Simulation summary

When a complex of a Hf-for-Zr substitution and an Y-for-Zr substitution in baddeleyite (ZrO2) (charge +1, spin 1, about C1 symmetry, nucleus: O with 3 Zr at 2.09 to 2.40 Å and 1 O at 2.26 Å, 2.68 Å from the atom with the most spin) is calculated with DFT-HSE06, the isotropic hyperfine interaction with the oxygen-17 nucleus is -33.7 MHz, the A_dip(¹⁷O) (A∥ = A_iso + 2A_dip) is -35.2 MHz, the e²qQ/h for ¹⁷O is -7.48 MHz, the EFG asymmetry (Vxx − Vyy)/Vzz is 0.24, the Voronoi spin population of the atom is 0.525 electrons and the integrated s spin density inside the atomic PAW sphere is 0.012 electrons.

When La on Zr's site next to Ta on Hf's site in HfZrO4 [Pc] (polar orthorhombic phase, Hf and Zr in alternate (001) planes, charge +1, spin 1/2, about C1 symmetry, nucleus: O with 1 O at 2.07 Å, 1 Hf at 2.08 Å, 1 Zr at 2.12 Å and 1 La at 2.32 Å, with the most spin) is calculated with DFT-HSE06 (remark: a lower, rearranged state exists), the isotropic hyperfine interaction with the oxygen-17 nucleus is -60.5 MHz, the A_dip(¹⁷O) (A∥ = A_iso + 2A_dip) is -86.6 MHz, the e²qQ/h for ¹⁷O is -9.04 MHz, the EFG asymmetry (Vxx − Vyy)/Vzz is 0.39, the Voronoi spin population of the atom is 0.527 electrons and the integrated s spin density inside the atomic PAW sphere is 0.011 electrons.